Relaxed structures from a DFT study of Mn substituting for Al at the Σ7 (321)[-111] symmetric tilt grain boundary in CsCl-type RuAl

They can include metastable forms and reference structures, such as a clean host or a free molecule. Learned potentials proposed many of the starting structures, and made any amorphous part.

A slab (Al89MnRu90, net moment 9.7 μB), relaxed in r2SCAN with the first 24 atoms held:
180
Lattice="8.6113 -6.4441 0 6.889 6.4441 0 0 0 36.19" pbc="T T F"
Al 6.046 -1.102 15.931
Al 11.212 -1.102 15.931
Al 7.768 5.342 15.931
Ru 3.434 -1.059 16.024
Ru 8.601 -1.059 16.024
Ru 13.768 -1.059 16.024
Ru 1.659 0.991 17.229
Ru 6.826 0.991 17.229
Ru 11.992 0.991 17.229
Al 7.652 -5.491 17.29
Al 4.207 0.953 17.29
Al 9.374 0.953 17.29
Ru 6.867 -3.093 17.421
Ru 12.033 -3.093 17.421
Ru 8.589 3.351 17.421
Al 4.282 -3.061 17.555
Al 9.449 -3.061 17.555
Al 6.005 3.383 17.555
Ru 3.332 -0.911 18.633
Ru 8.499 -0.911 18.633
Ru 13.665 -0.911 18.633
Al 5.945 -0.894 18.704
Al 11.111 -0.894 18.704
Al 7.667 5.55 18.704
Al 7.63 -5.663 6.505
Al 4.185 0.781 6.505
Al 9.352 0.781 6.505
Ru 1.623 0.767 6.578
Ru 6.79 0.767 6.578
Ru 11.957 0.767 6.578
Ru 5.246 -1.435 7.225
Ru 10.412 -1.435 7.225
Ru 6.968 5.01 7.225
Al 2.676 -1.514 7.281
Al 7.843 -1.514 7.281
Al 13.01 -1.514 7.281
Ru 8.778 -3.811 7.875
Ru 5.334 2.633 7.875
Ru 10.5 2.633 7.875
Al 6.173 -3.741 7.994
Al 11.34 -3.741 7.994
Al 7.895 2.703 7.994
Ru 3.468 0.365 8.843
Ru 8.635 0.365 8.843
Ru 13.802 0.365 8.843
Al 0.883 0.329 8.906
Al 6.05 0.329 8.906
Al 11.217 0.329 8.906
Ru 6.952 -1.952 9.628
Ru 12.118 -1.952 9.628
Al 4.36 -1.943 9.614
Al 9.526 -1.943 9.614
Al 6.082 4.501 9.614
Ru 8.674 4.492 9.628
Al 7.851 -4.228 10.344
Al 4.407 2.216 10.344
Al 9.574 2.216 10.344
Ru 10.421 -4.228 10.375
Ru 6.976 2.216 10.375
Ru 12.143 2.216 10.375
Al 2.618 -0.106 11.22
Ru 5.199 -0.101 11.215
Al 7.785 -0.106 11.22
Ru 10.365 -0.101 11.215
Al 12.952 -0.106 11.221
Ru 6.921 6.343 11.215
Ru 3.467 -2.402 12.016
Al 6.037 -2.399 12.049
Ru 8.633 -2.402 12.016
Al 11.204 -2.399 12.049
Ru 5.189 4.043 12.016
Al 7.76 4.045 12.049
Al 9.552 -4.683 12.733
Al 6.108 1.761 12.733
Al 11.274 1.761 12.733
Ru 6.961 -4.679 12.75
Ru 3.517 1.765 12.75
Ru 8.683 1.765 12.75
Ru 1.737 -0.558 13.602
Al 4.332 -0.572 13.589
Ru 6.904 -0.558 13.602
Al 9.499 -0.571 13.589
Ru 12.071 -0.558 13.602
Al 14.666 -0.571 13.589
Al 7.701 -2.862 14.444
Al 4.257 3.582 14.444
Al 9.424 3.582 14.444
Ru 5.109 -2.897 14.514
Ru 10.275 -2.897 14.514
Ru 6.831 3.547 14.514
Al 2.777 1.297 15.032
Al 7.944 1.297 15.032
Al 13.111 1.297 15.032
Ru 8.77 -5.15 15.141
Ru 5.326 1.294 15.141
Ru 10.492 1.294 15.141
Ru 8.639 -4.949 19.434
Ru 5.195 1.495 19.433
Ru 10.361 1.497 19.433
Al 2.627 1.491 19.509
Al 7.794 1.493 19.509
Al 12.96 1.493 19.508
Ru 5.067 -2.689 20.148
Ru 10.234 -2.689 20.146
Ru 6.789 3.756 20.15
Al 7.637 -2.706 20.171
Al 4.193 3.738 20.17
Al 9.358 3.738 20.171
Ru 1.686 -0.378 21.03
Al 4.282 -0.358 21.029
Ru 6.854 -0.378 21.028
Al 9.45 -0.357 21.029
Ru 12.021 -0.378 21.027
Al 14.615 -0.358 21.031
Ru 6.863 -4.509 21.832
Al 9.45 -4.518 21.843
Ru 3.419 1.935 21.831
Al 6.006 1.926 21.843
Ru 8.586 1.934 21.834
Al 11.171 1.922 21.844
Ru 3.393 -2.215 22.574
Al 5.966 -2.221 22.575
Ru 8.562 -2.212 22.573
Al 11.132 -2.223 22.569
Ru 5.113 4.23 22.577
Al 7.688 4.222 22.577
Ru 8.577 -6.355 23.435
Al 2.554 0.084 23.418
Ru 5.135 0.087 23.43
Al 7.725 0.084 23.42
Ru 10.307 0.079 23.437
Al 12.888 0.081 23.414
Ru 10.311 -4.058 24.221
Al 7.734 -4.043 24.203
Al 4.282 2.397 24.208
Ru 6.858 2.379 24.225
Al 9.448 2.393 24.209
Ru 12.033 2.376 24.22
Al 4.253 -1.767 24.968
Ru 6.836 -1.765 24.973
Al 9.42 -1.769 24.977
Ru 12.01 -1.757 24.997
Al 5.973 4.679 24.972
Ru 8.558 4.683 24.977
Al 0.863 0.55 25.839
Al 6.034 0.542 25.837
Ru 8.604 0.541 25.816
Al 11.198 0.549 25.849
Ru 13.761 0.533 25.815
Ru 3.442 0.554 25.809
Al 6.005 -3.601 26.602
Ru 8.588 -3.614 26.592
Al 11.169 -3.604 26.61
Al 7.729 2.835 26.601
Ru 10.315 2.838 26.587
Ru 5.141 2.854 26.594
Al 2.542 -1.321 27.299
Ru 5.112 -1.292 27.346
Al 7.674 -1.331 27.302
Ru 6.84 5.14 27.335
Ru 10.283 -1.297 27.355
Mn 12.871 -1.322 27.363
Al 7.783 -5.435 28.197
Al 4.348 1.031 28.195
Al 9.519 1.039 28.194
Ru 1.781 0.97 28.304
Ru 6.953 0.989 28.313
Ru 12.114 0.997 28.293
Al 4.311 -3.152 28.927
Al 9.484 -3.182 28.932
Al 6.029 3.296 28.939
Ru 6.879 -3.111 28.983
Ru 12.047 -3.105 28.975
Ru 8.603 3.351 28.971
Ru 3.289 -0.889 29.634
Ru 8.465 -0.895 29.609
Al 5.854 -0.877 29.68
Al 11.047 -0.867 29.677
Ru 13.64 -0.884 29.65
Al 7.575 5.566 29.675

A slab (Al89MnRu90, net moment 8.3 μB), relaxed in r2SCAN with the first 24 atoms held:
180
Lattice="8.6113 -6.4441 0 6.889 6.4441 0 0 0 36.19" pbc="T T F"
Al 6.046 -1.102 15.931
Al 11.212 -1.102 15.931
Al 7.768 5.342 15.931
Ru 3.434 -1.059 16.024
Ru 8.601 -1.059 16.024
Ru 13.768 -1.059 16.024
Ru 1.659 0.991 17.229
Ru 6.826 0.991 17.229
Ru 11.992 0.991 17.229
Al 7.652 -5.491 17.29
Al 4.207 0.953 17.29
Al 9.374 0.953 17.29
Ru 6.867 -3.093 17.421
Ru 12.033 -3.093 17.421
Ru 8.589 3.351 17.421
Al 4.282 -3.061 17.555
Al 9.449 -3.061 17.555
Al 6.005 3.383 17.555
Ru 3.332 -0.911 18.633
Ru 8.499 -0.911 18.633
Ru 13.665 -0.911 18.633
Al 5.945 -0.894 18.704
Al 11.111 -0.894 18.704
Al 7.667 5.55 18.704
Al 7.632 -5.664 6.506
Al 4.187 0.78 6.506
Al 9.354 0.78 6.506
Ru 1.625 0.766 6.578
Ru 6.792 0.766 6.578
Ru 11.959 0.766 6.578
Ru 5.246 -1.435 7.225
Ru 10.413 -1.435 7.225
Ru 6.969 5.009 7.225
Al 2.677 -1.515 7.281
Al 7.844 -1.515 7.281
Al 13.011 -1.515 7.281
Ru 8.779 -3.811 7.876
Ru 5.335 2.633 7.876
Ru 10.502 2.633 7.876
Al 6.174 -3.742 7.994
Al 11.341 -3.742 7.993
Al 7.896 2.702 7.994
Ru 3.469 0.365 8.843
Ru 8.636 0.365 8.843
Ru 13.803 0.365 8.843
Al 0.884 0.329 8.906
Al 6.051 0.329 8.906
Al 11.218 0.329 8.905
Ru 6.953 -1.952 9.628
Ru 12.119 -1.952 9.628
Al 4.361 -1.944 9.615
Al 9.527 -1.944 9.614
Al 6.083 4.5 9.615
Ru 8.675 4.492 9.628
Al 7.852 -4.229 10.344
Al 4.408 2.215 10.344
Al 9.575 2.215 10.344
Ru 10.421 -4.228 10.375
Ru 6.977 2.216 10.375
Ru 12.144 2.216 10.375
Al 2.619 -0.107 11.22
Ru 5.199 -0.102 11.215
Al 7.786 -0.107 11.22
Ru 10.366 -0.102 11.215
Al 12.952 -0.106 11.22
Ru 6.922 6.342 11.215
Ru 3.467 -2.402 12.016
Al 6.038 -2.399 12.049
Ru 8.634 -2.402 12.016
Al 11.205 -2.399 12.049
Ru 5.19 4.042 12.016
Al 7.76 4.045 12.049
Al 9.553 -4.683 12.733
Al 6.108 1.761 12.733
Al 11.275 1.761 12.733
Ru 6.962 -4.68 12.75
Ru 3.517 1.765 12.75
Ru 8.684 1.765 12.75
Ru 1.738 -0.559 13.602
Al 4.333 -0.572 13.589
Ru 6.905 -0.559 13.602
Al 9.5 -0.572 13.589
Ru 12.072 -0.559 13.602
Al 14.666 -0.572 13.589
Al 7.702 -2.863 14.444
Al 4.257 3.582 14.444
Al 9.424 3.581 14.444
Ru 5.109 -2.897 14.514
Ru 10.276 -2.897 14.514
Ru 6.832 3.547 14.514
Al 2.778 1.297 15.031
Al 7.945 1.297 15.031
Al 13.111 1.297 15.032
Ru 8.771 -5.15 15.142
Ru 5.326 1.293 15.142
Ru 10.493 1.293 15.141
Ru 8.641 -4.948 19.433
Ru 5.196 1.496 19.433
Ru 10.362 1.496 19.433
Al 2.628 1.493 19.509
Al 7.794 1.492 19.511
Al 12.961 1.493 19.508
Ru 5.068 -2.689 20.148
Ru 10.235 -2.689 20.148
Ru 6.791 3.755 20.149
Al 7.638 -2.706 20.17
Al 4.194 3.738 20.17
Al 9.36 3.737 20.172
Ru 1.688 -0.378 21.026
Al 4.283 -0.358 21.03
Ru 6.853 -0.378 21.029
Al 9.448 -0.357 21.03
Ru 12.021 -0.378 21.028
Al 14.615 -0.358 21.027
Ru 6.865 -4.509 21.831
Al 9.453 -4.518 21.841
Ru 3.422 1.935 21.833
Al 6.007 1.923 21.845
Ru 8.587 1.936 21.835
Al 11.174 1.925 21.842
Ru 3.395 -2.215 22.575
Al 5.967 -2.219 22.575
Ru 8.562 -2.216 22.574
Al 11.133 -2.223 22.576
Ru 5.117 4.23 22.573
Al 7.691 4.224 22.579
Ru 8.58 -6.356 23.427
Al 2.554 0.081 23.412
Ru 5.129 0.088 23.438
Al 7.722 0.082 23.417
Ru 10.303 0.086 23.432
Al 12.889 0.084 23.417
Ru 10.315 -4.072 24.223
Al 7.733 -4.048 24.208
Al 4.285 2.394 24.21
Ru 6.86 2.383 24.227
Al 9.453 2.398 24.215
Ru 12.032 2.382 24.219
Al 4.248 -1.765 24.972
Ru 6.829 -1.765 24.977
Al 9.416 -1.77 24.969
Ru 12.004 -1.765 24.973
Al 5.98 4.684 24.966
Ru 8.562 4.689 24.982
Al 0.859 0.546 25.838
Ru 8.606 0.548 25.812
Ru 13.773 0.547 25.81
Al 6.037 0.55 25.844
Al 11.2 0.553 25.84
Ru 3.449 0.559 25.854
Al 6.015 -3.62 26.608
Ru 8.597 -3.613 26.594
Al 11.173 -3.597 26.609
Ru 5.146 2.829 26.599
Al 7.735 2.843 26.603
Ru 10.325 2.841 26.6
Al 2.521 -1.319 27.31
Ru 5.11 -1.296 27.347
Al 7.696 -1.332 27.285
Ru 10.28 -1.292 27.345
Al 12.855 -1.315 27.284
Ru 6.825 5.144 27.354
Al 7.782 -5.408 28.209
Mn 4.357 1.014 28.236
Al 9.538 1.034 28.196
Ru 1.778 0.986 28.297
Ru 6.973 0.965 28.299
Ru 12.127 0.968 28.323
Al 4.35 -3.178 28.937
Al 9.505 -3.163 28.927
Al 6.067 3.233 28.939
Ru 6.908 -3.075 28.981
Ru 12.081 -3.087 28.964
Ru 8.627 3.343 28.976
Ru 3.269 -0.92 29.639
Ru 8.427 -0.883 29.615
Ru 13.6 -0.937 29.622
Al 5.821 -0.854 29.685
Al 10.979 -0.862 29.693
Al 7.56 5.57 29.684

A slab (Al89MnRu90, net moment 6.1 μB), relaxed in r2SCAN with the first 24 atoms held:
180
Lattice="8.6113 -6.4441 0 6.889 6.4441 0 0 0 36.19" pbc="T T F"
Al 6.046 -1.102 15.931
Al 11.212 -1.102 15.931
Al 7.768 5.342 15.931
Ru 3.434 -1.059 16.024
Ru 8.601 -1.059 16.024
Ru 13.768 -1.059 16.024
Ru 1.659 0.991 17.229
Ru 6.826 0.991 17.229
Ru 11.992 0.991 17.229
Al 7.652 -5.491 17.29
Al 4.207 0.953 17.29
Al 9.374 0.953 17.29
Ru 6.867 -3.093 17.421
Ru 12.033 -3.093 17.421
Ru 8.589 3.351 17.421
Al 4.282 -3.061 17.555
Al 9.449 -3.061 17.555
Al 6.005 3.383 17.555
Ru 3.332 -0.911 18.633
Ru 8.499 -0.911 18.633
Ru 13.665 -0.911 18.633
Al 5.945 -0.894 18.704
Al 11.111 -0.894 18.704
Al 7.667 5.55 18.704
Al 7.631 -5.663 6.506
Al 4.186 0.781 6.506
Al 9.353 0.781 6.506
Ru 1.624 0.767 6.578
Ru 6.791 0.767 6.578
Ru 11.958 0.766 6.578
Ru 5.246 -1.435 7.225
Ru 10.412 -1.435 7.225
Ru 6.968 5.009 7.225
Al 2.677 -1.514 7.281
Al 7.843 -1.514 7.281
Al 13.01 -1.514 7.281
Ru 8.778 -3.811 7.876
Ru 5.334 2.633 7.876
Ru 10.501 2.633 7.876
Al 6.173 -3.742 7.994
Al 11.34 -3.742 7.994
Al 7.895 2.702 7.994
Ru 3.468 0.365 8.843
Ru 8.635 0.365 8.843
Ru 13.802 0.365 8.843
Al 0.883 0.329 8.906
Al 6.05 0.329 8.906
Al 11.217 0.329 8.906
Ru 6.952 -1.952 9.628
Ru 12.119 -1.952 9.628
Al 4.36 -1.943 9.615
Al 9.527 -1.943 9.615
Al 6.082 4.501 9.615
Ru 8.674 4.492 9.628
Al 7.852 -4.229 10.344
Al 4.407 2.215 10.344
Al 9.574 2.216 10.344
Ru 10.421 -4.228 10.375
Ru 6.976 2.216 10.375
Ru 12.143 2.216 10.375
Al 2.618 -0.106 11.22
Ru 5.199 -0.101 11.215
Al 7.785 -0.106 11.22
Ru 10.366 -0.101 11.215
Al 12.952 -0.106 11.22
Ru 6.921 6.343 11.215
Ru 3.467 -2.402 12.016
Al 6.038 -2.399 12.049
Ru 8.634 -2.402 12.016
Al 11.204 -2.399 12.049
Ru 5.189 4.042 12.016
Al 7.76 4.045 12.049
Al 9.552 -4.683 12.733
Al 6.108 1.761 12.733
Al 11.275 1.761 12.733
Ru 6.961 -4.679 12.75
Ru 3.517 1.765 12.75
Ru 8.684 1.765 12.75
Ru 1.738 -0.558 13.602
Al 4.332 -0.572 13.589
Ru 6.904 -0.558 13.602
Al 9.499 -0.572 13.589
Ru 12.071 -0.558 13.602
Al 14.666 -0.572 13.589
Al 7.702 -2.863 14.444
Al 4.257 3.582 14.444
Al 9.424 3.582 14.444
Ru 5.109 -2.897 14.514
Ru 10.276 -2.897 14.514
Ru 6.831 3.547 14.514
Al 2.778 1.297 15.032
Al 7.944 1.297 15.032
Al 13.111 1.297 15.032
Ru 8.771 -5.15 15.141
Ru 5.326 1.294 15.142
Ru 10.493 1.294 15.142
Ru 8.64 -4.948 19.434
Ru 5.195 1.495 19.434
Ru 10.362 1.495 19.434
Al 2.628 1.493 19.509
Al 7.794 1.493 19.509
Al 12.961 1.491 19.509
Ru 5.068 -2.69 20.147
Ru 10.235 -2.689 20.149
Ru 6.79 3.755 20.148
Al 7.639 -2.707 20.172
Al 4.194 3.738 20.172
Al 9.36 3.738 20.169
Ru 1.688 -0.378 21.028
Al 4.282 -0.359 21.028
Ru 6.855 -0.378 21.028
Al 9.45 -0.359 21.031
Ru 12.022 -0.378 21.029
Al 14.616 -0.36 21.029
Ru 6.866 -4.512 21.834
Al 9.451 -4.52 21.843
Ru 3.421 1.935 21.833
Al 6.007 1.925 21.842
Ru 8.588 1.935 21.83
Al 11.173 1.922 21.842
Ru 3.392 -2.216 22.573
Al 5.961 -2.226 22.564
Ru 8.56 -2.215 22.576
Al 11.134 -2.222 22.578
Ru 5.115 4.229 22.576
Al 7.687 4.221 22.573
Ru 8.581 -6.361 23.43
Al 2.557 0.083 23.418
Ru 5.137 0.086 23.43
Al 7.727 0.089 23.419
Ru 10.304 0.083 23.437
Al 12.89 0.08 23.423
Al 7.733 -4.055 24.215
Ru 10.308 -4.064 24.22
Al 4.285 2.397 24.213
Ru 6.865 2.382 24.22
Al 9.451 2.392 24.21
Ru 12.029 2.376 24.221
Ru 6.827 -1.767 24.949
Al 4.246 -1.766 24.968
Al 9.416 -1.769 24.982
Ru 11.99 -1.76 24.988
Al 5.967 4.679 24.97
Ru 8.551 4.68 24.972
Al 0.864 0.55 25.843
Ru 3.438 0.547 25.812
Ru 8.611 0.545 25.821
Ru 13.77 0.549 25.82
Al 6.035 0.552 25.839
Al 11.194 0.539 25.856
Al 6.014 -3.599 26.597
Ru 8.605 -3.608 26.606
Al 11.175 -3.606 26.601
Ru 5.158 2.836 26.595
Al 7.738 2.837 26.609
Ru 10.328 2.837 26.587
Al 7.657 -1.334 27.231
Al 2.52 -1.334 27.293
Ru 5.105 -1.293 27.345
Al 12.852 -1.317 27.301
Ru 10.253 -1.294 27.439
Ru 6.826 5.144 27.35
Al 7.808 -5.413 28.206
Al 4.366 1.033 28.198
Al 9.546 1.072 28.214
Ru 1.808 0.959 28.313
Ru 6.978 0.955 28.325
Ru 12.145 0.989 28.323
Al 4.326 -3.163 28.935
Al 6.053 3.256 28.936
Al 9.519 -3.232 28.982
Ru 6.91 -3.072 28.978
Ru 12.066 -3.086 28.959
Ru 8.618 3.352 28.987
Ru 3.267 -0.888 29.629
Ru 8.422 -0.929 29.55
Ru 13.626 -0.904 29.628
Al 5.795 -0.871 29.696
Al 7.563 5.563 29.689
Mn 11.011 -0.862 29.799

A slab (Al89MnRu90, net moment 3.4 μB), relaxed in r2SCAN with the first 24 atoms held:
180
Lattice="8.6113 -6.4441 0 6.889 6.4441 0 0 0 36.19" pbc="T T F"
Al 6.046 -1.102 15.931
Al 11.212 -1.102 15.931
Al 7.768 5.342 15.931
Ru 3.434 -1.059 16.024
Ru 8.601 -1.059 16.024
Ru 13.768 -1.059 16.024
Ru 1.659 0.991 17.229
Ru 6.826 0.991 17.229
Ru 11.992 0.991 17.229
Al 7.652 -5.491 17.29
Al 4.207 0.953 17.29
Al 9.374 0.953 17.29
Ru 6.867 -3.093 17.421
Ru 12.033 -3.093 17.421
Ru 8.589 3.351 17.421
Al 4.282 -3.061 17.555
Al 9.449 -3.061 17.555
Al 6.005 3.383 17.555
Ru 3.332 -0.911 18.633
Ru 8.499 -0.911 18.633
Ru 13.665 -0.911 18.633
Al 5.945 -0.894 18.704
Al 11.111 -0.894 18.704
Al 7.667 5.55 18.704
Al 7.608 -5.637 6.462
Al 4.172 0.773 6.497
Al 9.344 0.778 6.504
Ru 1.599 0.724 6.573
Ru 6.772 0.791 6.592
Ru 11.931 0.787 6.594
Mn 12.994 -1.495 7.228
Ru 5.242 -1.433 7.225
Ru 10.387 -1.446 7.248
Al 2.691 -1.525 7.286
Al 7.822 -1.504 7.288
Ru 6.96 5.037 7.25
Ru 8.773 -3.807 7.875
Ru 5.354 2.629 7.876
Ru 10.506 2.628 7.885
Al 11.34 -3.761 7.957
Al 6.18 -3.729 7.993
Al 7.914 2.712 7.999
Ru 3.478 0.363 8.844
Ru 8.633 0.368 8.847
Ru 13.799 0.351 8.803
Al 6.053 0.319 8.917
Al 11.207 0.322 8.91
Al 0.901 0.352 8.922
Ru 6.95 -1.952 9.636
Ru 12.125 -1.962 9.576
Al 4.362 -1.946 9.621
Al 9.515 -1.941 9.628
Al 6.082 4.501 9.624
Ru 8.674 4.498 9.63
Al 7.861 -4.221 10.347
Al 4.41 2.212 10.35
Al 9.578 2.217 10.349
Ru 10.432 -4.213 10.373
Ru 6.978 2.22 10.373
Ru 12.154 2.208 10.368
Al 2.618 -0.101 11.221
Ru 5.2 -0.102 11.22
Al 7.787 -0.105 11.225
Ru 10.372 -0.107 11.216
Al 12.952 -0.114 11.206
Ru 6.917 6.35 11.21
Ru 3.47 -2.401 12.017
Ru 8.635 -2.401 12.024
Ru 5.185 4.043 12.01
Al 6.038 -2.401 12.053
Al 11.206 -2.399 12.056
Al 7.761 4.049 12.051
Ru 6.961 -4.682 12.746
Al 9.554 -4.683 12.732
Al 6.109 1.764 12.733
Al 11.276 1.761 12.73
Ru 3.518 1.765 12.753
Ru 8.684 1.766 12.75
Ru 1.737 -0.557 13.601
Al 4.332 -0.573 13.591
Ru 6.905 -0.558 13.604
Al 9.5 -0.568 13.592
Ru 12.073 -0.558 13.599
Al 14.667 -0.572 13.586
Al 7.699 -2.864 14.445
Al 4.257 3.582 14.444
Al 9.423 3.583 14.442
Ru 5.108 -2.898 14.517
Ru 10.274 -2.897 14.517
Ru 6.83 3.548 14.513
Al 2.778 1.296 15.033
Al 7.945 1.299 15.032
Al 13.113 1.295 15.03
Ru 8.771 -5.15 15.142
Ru 5.327 1.293 15.142
Ru 10.494 1.294 15.142
Ru 8.64 -4.948 19.433
Ru 5.195 1.496 19.433
Ru 10.362 1.496 19.433
Al 2.628 1.492 19.509
Al 7.794 1.492 19.509
Al 12.961 1.492 19.509
Ru 5.068 -2.689 20.148
Ru 10.235 -2.69 20.148
Ru 6.791 3.755 20.148
Al 7.638 -2.707 20.17
Al 4.194 3.737 20.17
Al 9.36 3.737 20.17
Ru 1.689 -0.379 21.029
Al 4.283 -0.359 21.029
Ru 6.855 -0.379 21.029
Al 9.45 -0.359 21.029
Ru 12.022 -0.379 21.029
Al 14.616 -0.358 21.029
Ru 6.866 -4.51 21.832
Al 9.452 -4.52 21.842
Ru 3.421 1.934 21.833
Al 6.007 1.924 21.842
Ru 8.588 1.934 21.833
Al 11.174 1.924 21.842
Ru 3.393 -2.215 22.574
Al 5.965 -2.223 22.574
Ru 8.56 -2.215 22.574
Al 11.132 -2.223 22.574
Ru 5.115 4.229 22.574
Al 7.688 4.221 22.574
Ru 8.581 -6.359 23.431
Al 2.557 0.083 23.42
Ru 5.136 0.085 23.431
Al 7.724 0.083 23.42
Ru 10.303 0.085 23.431
Al 12.89 0.083 23.42
Al 7.729 -4.051 24.211
Ru 10.307 -4.064 24.221
Al 4.285 2.393 24.211
Ru 6.863 2.38 24.221
Al 9.452 2.393 24.211
Ru 12.03 2.38 24.221
Al 4.249 -1.766 24.972
Ru 6.831 -1.765 24.973
Al 9.416 -1.766 24.972
Ru 11.998 -1.765 24.973
Al 5.972 4.678 24.972
Ru 8.553 4.679 24.973
Al 0.865 0.547 25.844
Ru 3.437 0.548 25.815
Al 6.032 0.547 25.844
Ru 8.604 0.548 25.814
Al 11.198 0.547 25.844
Ru 13.77 0.548 25.814
Al 6.013 -3.605 26.61
Ru 8.601 -3.61 26.594
Al 11.18 -3.605 26.61
Ru 5.156 2.834 26.594
Al 7.735 2.839 26.61
Ru 10.323 2.834 26.594
Al 2.517 -1.329 27.286
Al 7.684 -1.329 27.286
Al 12.851 -1.329 27.286
Ru 5.104 -1.296 27.356
Ru 10.271 -1.296 27.356
Ru 6.826 5.149 27.356
Al 7.805 -5.404 28.2
Al 4.36 1.04 28.2
Al 9.527 1.04 28.2
Ru 1.802 0.968 28.323
Ru 6.969 0.967 28.323
Ru 12.135 0.968 28.323
Al 4.337 -3.182 28.936
Al 9.504 -3.182 28.936
Al 6.059 3.262 28.936
Ru 6.903 -3.088 28.988
Ru 12.07 -3.088 28.988
Ru 8.625 3.356 28.988
Ru 3.262 -0.9 29.62
Ru 8.429 -0.9 29.62
Ru 13.596 -0.9 29.62
Al 5.822 -0.876 29.695
Al 10.989 -0.876 29.695
Al 7.544 5.568 29.695
